An O atom (bonded to 1 Ga and 2 Zn at 1.82 to 1.91 Å) in underdense amorphous InGaZnO4 of density 4.75 g/cm³ (melt-quench model no. 8, without defects) was studied in LAK on r2SCAN geometries (remark: such values missed their lab check; a learned potential made the glass), where its oxygen-17 quadrupolar coupling C_Q equals 4.30 MHz. Within CCSD(T)//ωB97X-D3(BJ), the gas-phase dissociative electron attachment e⁻ + SeH(SH) → SeH + SH⁻ (remark: not checked against measurements) is found to have a thermodynamic threshold (T = 0 K) of 0.05 eV. Within B2GP-PLYP-D3(BJ)//ωB97X-D3(BJ), gaseous MoCpCl(CO) (name: carbonylchloro(cyclopentadienyl)molybdenum) (remark: not checked against measurements) is found to have a vertical ionization energy of 7.32 eV, an EA_v of 1.42 eV, an adiabatic electron affinity EA_ad of 1.73 eV and a vertical detachment energy of the anion of 2.03 eV. Within r2SCAN on HSE06 geometries, the hydrogen-vacancy pair (H_i–V_Sn) in rutile tin(IV) oxide (charge -2, spin 1/2, about C1 symmetry, nucleus: Sn with 6 O at 1.94 to 2.13 Å, 2.1 Å from the atom with the most spin) (remark: the isotropic part lacks core polarization) is found to have an isotropic component of the tin-119 hyperfine tensor of 172 MHz and an anisotropic ¹¹⁹Sn hyperfine coupling constant b (A∥ = a + 2b) of 6.10 MHz. gaseous Mo(CO)4(CNMe) (name: tetracarbonyl(methyl isocyanide)molybdenum) was studied in ωB97X-D3(BJ), where its stockholder (Hirshfeld) charge on Mo equals 0.26 e, its lowest Hirshfeld charge on any carbonyl ligand equals -0.16 e, its highest Hirshfeld charge on any carbonyl ligand equals -0.07 e and its Hirshfeld charge on the methyl isocyanide ligand equals 0.14 e. Within r2SCAN ΔSCF, the silicon-carbon pair (Si_N–C_N) in β-trisilicon tetranitride (charge 0, on the N site with 3 Si at 1.73 Å, atom: C with 4 Si at 1.86 to 1.93 Å, part of the defect) (remark: such values missed their lab check) is found to have a C 1s binding energy minus that of carbon substituting for silicon in charge state 0 of -6.65 eV, an initial-state C 1s binding-energy shift with respect to the C_Si defect with charge 0 of -6.28 eV and a core-hole screening contribution to the C 1s binding-energy shift with respect to substitutional C_Si with charge 0 of -0.37 eV. Within HSE06, an interstitial nitrogen atom (N_i) in ordered Hf0.5Zr0.5O2 (space group Pc, #7) (polar orthorhombic phase, Hf and Zr in alternate (001) planes, charge +2, spin 1/2, about C1 symmetry, nucleus: O with 2 Hf at 2.14 to 2.30 Å, 2 Zr at 2.20 to 2.21 Å and 1 N at 2.36 Å, 2.36 Å from the atom with the most spin) is found to have a spin-up minus spin-down p occupation in the atom's PAW sphere of 0.028 electrons. Within r2SCAN+rVV10, Al0.75Sc0.25N with 18.8% cation-site Ge doping compensated by 6.25% cation-site vacancies in the layered-hexagonal (h-BN-type) phase, layers held planar (σ = 0, single SQS configuration, Al24Sc12Ge9N48) is found to have a mean net Bader charge of Al of 2.51 e, a mean net Bader charge of Ge of 2.10 e, a mean net Bader charge of Sc of 1.90 e and a mean net Bader charge of N of -2.12 e. A surface Al atom (bonded to 6 Al, and to Cl of the adsorbate; 0.4 Å above the adsorbate-free surface's top heavy atom) beside reacted SiCl4 (split into Cl3Si (on Al) and Cl (on Al)) on bare (111)-oriented aluminum surface (coverage 0.91 × 10¹⁴ cm⁻²) was studied in RPBE ΔSCF on r2SCAN+rVV10 geometries (remark: its lab check passed, but had no case like this; other products may be lower), where its BE(Al 2p3/2) relative to the Fermi edge with single-line experimental calibration equals 73.02 eV and its Al 2p3/2 core-level shift with respect to the substrate line equals 0.38 eV. the gas-phase reaction Hf(iBu)4 → HfH(iBu)3 + Me2C=CH2 was studied in ωB97M(2)//PBE0-D3(BJ) (remark: not checked against measurements; the saddle lies below the separated products), where its ΔH‡ (298 K), one step equals 97.3 kJ/mol. Within r²SCAN, H at the bcc-Mo Σ17 (530)[001] symmetric tilt grain boundary (1 solute atom per 0.87 nm²) (remark: not checked against measurements) is found to have a ΔE_seg,FS from interstitial bulk Mo, minimum-energy site on either fracture surface, negative if bound of -1.43 eV. Within optB88-vdW//r2SCAN+rVV10, the reaction Hf(MeCp)2Me(OMe) → C14H19HfO* + H* (by C-H scission; Hf(MeCp)2Me(OMe) = methoxo(methyl)bis(methylcyclopentadienyl)hafnium) at a full inhibitor layer of butanal (bound by butanal → C4H7O* + ½ H2; 3.8 per nm²) on Ru (0001), bare (in-plane cell area 1.57 nm²) (remark: not checked against measurements; the inhibitors move aside, over an unknown barrier) is found to have an ETS relative to the separated reactants of 0.78 eV, an activation barrier from the adsorbed state of 1.80 eV and a shift of the transition-state energy by the inhibitor, inhibited less uninhibited surface, each at its best site of 2.35 eV.